Calculations on Sr3La3ScSe8 [R-3m] with r²SCAN+rVV10 yield a size of the La NMR quadrupolar coupling C_Q of 17.2 MHz, a highest La NQR frequency of 3.64 MHz, an EFG V_zz (Sc) of -0.40 ×10²¹ V/m², a scandium electric field gradient (EFG) asymmetry parameter of 0.00, a size of the Sc NMR quadrupolar coupling C_Q of 2.11 MHz and a highest Sc NQR frequency of 0.452 MHz. With r²SCAN+rVV10, we obtain for Bi₄La₅S [Immm, orthorhombic] a width of the hyperbolic region of 0.00 eV and an average interband contribution to Im(ε) in the 800–2500 nm range of 4.8.